Computed values

Formula; Case; Functional; Remark; Oxygen-17 quadrupolar coupling C_Q [MHz]; Electric field gradient asymmetry parameter
amorphous In-Ga-O with In:Ga = 1:5; "O atom (bonded to 3 Ga; 2.93 Å from the defect) at an O vacancy (charge 0; the missing O was bonded to 3 Ga; nearest metals Ga at 1.4 Å, Ga at 1.8 Å, Ga at 2.2 Å, Ga at 3.4 Å and Ga at 3.4 Å)"; r²SCAN; "such values missed their lab check; a learned potential made the glass"; 5.38; 0.51